SnInCuGeAs4 (space group I-4) by HSE06 with spin-orbit coupling => excess of the least direct gap over the band gap by HSE06 with spin-orbit coupling 0.00 eV, narrowing of HSE06's band gap by spin-orbit coupling 0.10 eV
BiAc3Te3 (space group R3c) by HSE06 with spin-orbit coupling => excess of the least direct gap over the band gap by HSE06 with spin-orbit coupling 0.00 eV, narrowing of HSE06's band gap by spin-orbit coupling 0.39 eV
BiYOS2 (space group P4/nmm) by HSE06 with spin-orbit coupling => excess of the least direct gap over the band gap by HSE06 with spin-orbit coupling 0.00 eV, narrowing of HSE06's band gap by spin-orbit coupling 0.61 eV
HgBH4 (space group P42/mnm) by HSE06 with spin-orbit coupling => excess of the least direct gap over the band gap by HSE06 with spin-orbit coupling 0.21 eV, narrowing of HSE06's band gap by spin-orbit coupling -0.01 eV